formula & symmetry & case & functional & remark & result \\
\hline
K3As5O9 & P31m & - & SevenNet-l3i5 (machine-learned potential) & - & stiffness matrix element C11 24.61 GPa; stiffness matrix element C12 13.68 GPa; stiffness matrix element C13 4.31 GPa; stiffness matrix element C33 28.37 GPa; stiffness matrix element C44 -0.04 GPa \\
tetragonal WCoAs & P4/nmm, tetragonal & - & PET-OMat-S (machine-learned potential) & - & stiffness matrix element C11 207.6 GPa; stiffness matrix element C12 252.2 GPa; stiffness matrix element C13 156.4 GPa; stiffness matrix element C33 353.8 GPa; stiffness matrix element C44 72.44 GPa \\
rhombohedral ordered PdGe$_{0.25}$Si$_{0.75}$ & R3, rhombohedral & - & PET-OMat-S (machine-learned potential) & - & stiffness matrix element C11 179.2 GPa; stiffness matrix element C12 112.4 GPa; stiffness matrix element C13 113.2 GPa; stiffness matrix element C33 147.6 GPa; stiffness matrix element C44 0.05 GPa \\
Al3NAsSb & P3m1 & - & PET-MAD-S 1.6 (machine-learned potential) & - & stiffness matrix element C11 26.47 GPa; stiffness matrix element C12 130.6 GPa; stiffness matrix element C13 51.80 GPa; stiffness matrix element C33 183.1 GPa; stiffness matrix element C44 27.32 GPa \\
cubic ThGd & Pm$\bar{3}$m, cubic & - & SevenNet-0 (machine-learned potential) & not the ground state & stiffness matrix element C11 33.23 GPa; stiffness matrix element C12 45.75 GPa; stiffness matrix element C44 9.16 GPa \\
rhombohedral Ag$_2$BiPO$_6$ & R3, rhombohedral & - & MACE-MPA-0 (machine-learned potential) & - & stiffness matrix element C11 124.0 GPa; stiffness matrix element C12 57.28 GPa; stiffness matrix element C13 47.06 GPa; stiffness matrix element C33 71.60 GPa; stiffness matrix element C44 -6.07 GPa \\
rhombohedral PdAuAgSn & R$\bar{3}$m, rhombohedral & - & MACE-MPA-0 (machine-learned potential) & - & stiffness matrix element C11 119.1 GPa; stiffness matrix element C12 96.27 GPa; stiffness matrix element C13 72.82 GPa; stiffness matrix element C33 135.7 GPa; stiffness matrix element C44 6.70 GPa \\
cubic LiMgPdAu & F$\bar{4}$3m, cubic & - & PET-OMat-S (machine-learned potential) & - & stiffness matrix element C11 79.14 GPa; stiffness matrix element C12 84.89 GPa; stiffness matrix element C44 43.57 GPa \\
Ni & Im-3m & - & PBE & doubtful: the cell is unstable against strain in DFT & stiffness matrix element C11 143.9 GPa; stiffness matrix element C12 213.5 GPa; stiffness matrix element C44 153.2 GPa \\
trigonal LiBTe$_2$ & P3m1, trigonal & - & LDA & doubtful: the cell is unstable against strain in DFT & stiffness matrix element C11 37.41 GPa; stiffness matrix element C12 70.41 GPa; stiffness matrix element C13 20.82 GPa; stiffness matrix element C33 79.26 GPa; stiffness matrix element C44 6.05 GPa \\
cubic Cu$_3$Bi & Fm$\bar{3}$m, cubic & - & PBEsol & doubtful: the cell is unstable against strain in DFT & stiffness matrix element C11 86.77 GPa; stiffness matrix element C12 113.4 GPa; stiffness matrix element C44 -22.31 GPa \\
cubic ScP & Fm$\bar{3}$m, cubic & at the lattice parameters of PrP & MACE-MPA-0 (machine-learned potential) & - & stiffness matrix element C11 -3.81 GPa; stiffness matrix element C12 19.43 GPa; stiffness matrix element C44 42.91 GPa \\